DFT results

Rh2Zr4N in Fd-3m, #227
functional: r2SCAN, from the Fermi surface
mean intraband plasma frequency: 1.95 eV

Pa2NdO6 in P-3m1, #164, (01-11)-oriented surface
functional: r2SCAN+rVV10
work function: 2.74 eV

Sr3BO3P in P6_3/mmc, #194, (10-13)-oriented surface
functional: r²SCAN
remark: may be polar
surface energy per unit area: 0.92 J m-2

orthorhombic palladium disulfide in Pbca, #61, temperature: 300
functional: HSE06+D3
κ_ph at 300 K along the most thermally conductive direction, from the BTE at the HSE06 level: 51.69 W m-1 K-1
direction-averaged LTC in the isotopically pure limit at 300 K (phonon BTE at the HSE06 level): 35.08 W m-1 K-1
4-phonon scattering normalised by total scattering for heat-transporting modes at 300 K (phonon Boltzmann equation, HSE06 hybrid DFT): 7.4 %
phonon mean free path at 50% cumulative lattice thermal conductivity at 300 K (BTE, HSE06): 144.5 nm
HSE06 lattice thermal conductivity in the a direction at 300 K from the phonon BTE: 42.93 W m-1 K-1
phononic thermal conductivity κ_ph parallel to the crystallographic b axis at 300 K from the BTE at the HSE06 level: 51.69 W m-1 K-1

SnTe in R3m, temperature: 300
functional: Boltzmann equation in PET-MAD, on a structure that the potential relaxed and DFT didn't
lattice contribution to the thermal conductivity at 300 K, maximum over all directions (Boltzmann transport, machine-learnt potential): 2.09 W m-1 K-1
lattice contribution to the thermal conductivity at 300 K, minimized over direction (Boltzmann equation, ML interatomic potential): 1.94 W m-1 K-1
max-to-min anisotropy ratio of the phonon thermal conductivity at 300 K from BTE calculations with a machine-learned force field: 1.07
mean lattice contribution to the thermal conductivity at 300 K with all elements monoisotopic (Boltzmann equation, machine-learnt potential): 2.06 W m-1 K-1
MLIP-BTE fraction of phonon thermal conductivity arising from intermode tunneling at 300 K: 7.00 %
four-phonon scattering rate normalized to the total rate for heat-carrying phonons at 300 K (BTE with MLP force constants): 34.0 %

ordered Mg0.5Hg0.25Cd0.25Se in I-42m, #121, temperature: 300, mass of: Hg, mass: 112.4
functional: Boltzmann equation in r2SCAN, with Hg's mass set to 112.4
directionally averaged κ_L at 300 K from the r2SCAN phonon BTE with one element's mass altered: 2.88 W m-1 K-1
largest principal value of the r2SCAN BTE lattice thermal conductivity tensor at 300 K with the mass of one element artificially altered: 3.24 W m-1 K-1
r2SCAN BTE phonon thermal conductivity κ_ph in the direction of poorest heat conduction at 300 K, with one element assigned a different mass: 2.16 W m-1 K-1
lattice thermal conductivity anisotropy κ_max/κ_min at 300 K with one element's mass changed (BTE, r2SCAN): 1.50
mean phonon thermal conductivity of the isotopically pure crystal at 300 K from the Boltzmann transport equation in r2SCAN, with the mass of one element altered: 2.92 W m-1 K-1
r²SCAN BTE mode-averaged phonon linewidth normalized by frequency at 300 K with mass substitution on one element: 2.11 %

CdCu2GeTeS3 in C2, #5
functional: HSE06
formation energy from the elements: -0.45 eV atom⁻¹

Cu5As2 in Ibam
functional: r2SCAN+rVV10
formation energy from the elements: 0.04 eV atom⁻¹

RhLaP in I4_1md, #109
functional: r²SCAN
formation energy from the elements: -1.40 eV atom⁻¹

huntite-type yttrium gallium borate
functional: r2SCAN+rVV10
average volume per atom: 9.5 Å³/atom

Ga2CaP2 in P6_3/mmc, #194
functional: r2SCAN+rVV10
modulus of rigidity: 54 GPa
elastic modulus (E): 131 GPa

Sn2Sb2Te5 in P-3m1, #164
functional: HSE06
calculated smallest direct band-gap energy E_g,dir: 0.44 eV

Y5BiP4 in I4/m
functional: r2SCAN+rVV10
average volume per atom: 24.4 Å³/atom

IrNi3Er4 in Pmm2, #25
functional: r²SCAN
modulus of rigidity: 30 GPa
elastic modulus (E): 81 GPa

LiNbO3-type lithium tantalate
functional: r²SCAN
electronic part of the relative permittivity at the r²SCAN level: 4.62
measured: electronic permittivity = 4.5 (single crystal, in the basal plane, 300 K, infrared reflectivity fit)

ThAl4Si2 in Cmmm, (130) surface
functional: r²SCAN
surface energy per unit area: 1.03 J m-2

CIPS (copper indium thiophosphate)
functional: HSE06, with r2SCAN's spin-orbit correction
calculated photodiode E_g: 2.58 eV

Sb5Se5S2 in P-3m1, #164
functional: r2SCAN+rVV10
net magnetic moment μ: 0.00 Bohr magnetons per atom

ordered KTe0.5Se1.5 in P2_1/c, #14
functional: strained cells' stresses (r2SCAN+rVV10)
P-wave modulus M as provided to AMSET: 21 GPa

Cd2MgO3 in P-3m1, #164, temperature: 300
functional: r²SCAN
lattice thermal conductivity along the most conductive direction at 300 K (BTE, r2SCAN): 6.54 W m-1 K-1
isotope-pure κ_ph at T = 300 K, averaged over directions (BTE, r2SCAN): 6.46 W m-1 K-1
four-phonon contribution to the total scattering rate of heat-carrying phonons at 300 K (BTE, r2SCAN): 7.5 %
phonon MFP at 50% of cumulative κ_L at 300 K from the Boltzmann transport equation with r2SCAN: 16.4 nm
κ_lat along the a axis at 300 K from the phonon Boltzmann equation in r2SCAN: 6.54 W m-1 K-1
phonon thermal conductivity along b at 300 K from r²SCAN Boltzmann transport calculations: 6.54 W m-1 K-1

Al3ZnY2 in R-3m, #166
functional: r²SCAN
crystal density: 4.53 g/cm³
energy relative to competing phases: 15 meV per atom
cohesive energy of the solid: 3.96 eV atom⁻¹
total DOS at the Fermi energy: 0.61 per eV per atom

Pd4CaP2 in P4_2/mnm, #136, (100)-oriented surface
functional: r²SCAN
work function: 3.17 eV

ZrK2Te3 in P2_1/c, #14
functional: r²SCAN
modulus of rigidity: 6 GPa
elastic modulus (E): 16 GPa

stannite-type SnCdCu2Te4
functional: r2SCAN+rVV10
crystal density: 6.07 g/cm³
energy relative to competing phases: 12 meV per atom
cohesive energy of the solid: 3.13 eV atom⁻¹
measured: density = 6.1318 g/cm³ (tetragonal, calculated from lattice parameters, X-ray diffraction)

LiAgHgI4 in I-4
functional: r2SCAN+rVV10
static dielectric constant κ: 7.9

Cu2Sr4O7 in P2_1/c, #14
functional: r2SCAN, on the structure from HSE06, of the electrons alone, at long wavelengths
index of refraction computed with r²SCAN: 2.433
r²SCAN-calculated refractive index anisotropy Δn: 0.151

Sr3P2 (strontium phosphide) in I-42d, #122
functional: r2SCAN's bands fitted to HSE06's (with spin-orbit coupling)
E_g used (HSE06+SOC): 0.60 eV

Zr3NbC4 in R-3m
functional: r2SCAN with the coupling to phonons
γ (r2SCAN, with SOC correction if any): 7.72 mJ/(mol K²)

Rh2TaGa in Fm-3m
functional: GGA-PBEsol
formation energy from the elements: -0.54 eV atom⁻¹

orthorhombic calcium hafnate in Pnma, #62
functional: G0W0@r2SCAN (with r2SCAN's spin-orbit coupling added)
calculated direct bandgap E_g,dir (G0W0 with SOC): 6.82 eV
calculated energy difference between the lowest direct and fundamental quasiparticle gaps (G₀W₀ including spin–orbit coupling): 0.00 eV

Zn2Pd3Sr in P6/mmm, #191, (11-20)-oriented surface
functional: r²SCAN
work function: 3.66 eV

GaBi4Te7 in P-3m1, #164
functional: r2SCAN+rVV10
average volume per atom: 33.2 Å³/atom